{"compound": "monoclinic CsO2F2", "space_group": "C2/m, No. 12", "method": "HSE", "remark": "doubtful: it relaxed to a cell whose proportions differ from the given one's by over 8%", "calculated Eg [eV]": 0.00}
{"compound": "monoclinic InTaO4", "space_group": "P21/c, No. 14", "method": "GGA-PBEsol", "mean high-frequency relative permittivity": 5.144, "n∞ (orientational average)": 2.268}
{"compound": "Cu2ZnI4", "space_group": "P-42m", "method": "GGA-PBEsol", "elastic modulus C13 [GPa]": 22.94, "elastic modulus C33 [GPa]": 37.98, "elastic modulus C44 [GPa]": 20.24, "polycrystalline Poisson's ratio ν (Hill average)": 0.289, "longitudinal acoustic velocity (polycrystalline average) [km/s]": 2.875, "isotropic aggregate VS [km/s]": 1.567}
{"compound": "triclinic MgCdAg2Sc2Te6", "space_group": "P1, No. 1", "method": "MS0", "remark": "doubtful", "me* [mₑ]": 0.93}
{"compound": "rhombohedral CdHg3Sb4As4", "space_group": "R3m, No. 160", "method": "r²SCAN-L", "remark": "doubtful: it includes the strain energy of another functional's geometry", "enthalpy of mixing ΔH_mix from the R3m end members HgSbAs and CdSbAs [meV atom⁻¹]": 20.32}
{"compound": "Ca2PdPt", "space_group": "Fm-3m", "method": "revTPSS", "enthalpy of formation [eV/atom]": -0.64}
{"compound": "L10 VPt", "method": "LDA", "mean Fermi speed [10⁵ m/s]": 4.686, "relative total energy (Pmma phase taken as zero) [meV atom⁻¹]": -2.74}
{"compound": "Sn5C3Ge2", "space_group": "I-4m2", "method": "GGA-PBEsol", "mean atomic volume [Å³/atom]": 20.3}
{"compound": "trigonal Ba3SrNb2O9", "space_group": "P-3m1, No. 164", "system": "uniaxial [11-20] strain of +3%, laterally clamped", "method": "r²SCAN", "strain energy [meV atom⁻¹]": 8.391, "tension-positive uniaxial stress [GPa]": 5.523}
{"compound": "tetragonal NaLiAl2Te4", "space_group": "I-4, No. 82", "method": "r²SCAN", "hole effective mass (harmonic mean over directions) [mₑ]": 0.535}
{"compound": "trigonal SnZr2S3Se3", "space_group": "P3m1, No. 156", "method": "LDA", "calculated direct gap Eg,dir [eV]": 1.035}
{"compound": "Sc3AlO6", "space_group": "R-3", "method": "r²SCAN", "unit cell dimension a [angstrom]": 8.681, "lattice constant c [angstrom]": 10.10, "density [g/cc]": 3.898, "average nearest-neighbour interatomic distance [angstrom]": 1.955}
{"compound": "trigonal WVS3Se", "space_group": "P3m1, No. 156", "system": "+1.5% (0001) biaxial strain, out-of-plane dimension fixed", "method": "MS2", "electronic density of states near the Fermi level (within about 0.2 eV) [states/eV per atom]": 0.236, "electron spin polarization in an energy window around EF [%]": -34.80, "maximum spin magnetic moment on a single atom [Bohr magnetons]": 1.024}
{"compound": "La2GaGe3", "space_group": "C2", "method": "GGA-PBEsol", "mean atomic volume [Å³/atom]": 22.9}
{"compound": "orthorhombic InGaTeS2", "space_group": "Cmc21, No. 36", "method": "BEEF-vdW", "enthalpy of formation [eV/atom]": -0.55}
{"compound": "trigonal Ti3S2Te4", "space_group": "P3m1, No. 156", "method": "HSE12", "calculated Eg [eV]": 0.00}
{"compound": "monoclinic La4AlGa3", "space_group": "Cm, No. 8", "system": "biaxial ε∥ = +1%, (001) plane", "method": "HSE", "mean atomic volume [Å³/atom]": 29.1}
{"compound": "Al2CO", "space_group": "P-4m2", "method": "mBEEF", "me* [mₑ]": 0.29}
{"compound": "rhombohedral In7P3AsSb3", "space_group": "R3m, No. 160", "method": "GGA-PBEsol", "calculated Eg [eV]": 0.00}
{"compound": "cubic TiNi2In", "space_group": "Fm-3m, No. 225", "method": "SOGGA", "mean atomic volume [Å³/atom]": 13.6}
{"compound": "trigonal CaSn2Te3", "space_group": "P-3m1, No. 164", "method": "HSE", "calculated direct gap Eg,dir [eV]": 0.949}
{"compound": "hexagonal HfGe", "space_group": "P63/mmc, No. 194", "method": "LDA", "electronic density of states near the Fermi level (within about 0.2 eV) [states/eV per atom]": 0.127}
{"compound": "orthorhombic Rb2Li4PSb", "space_group": "Pmm2, No. 25", "method": "optPBE-vdW", "enthalpy of formation [eV/atom]": -0.60}
{"compound": "RbKNa4H6", "space_group": "C2/m", "method": "r²SCAN+D4", "mean atomic volume [Å³/atom]": 17.6}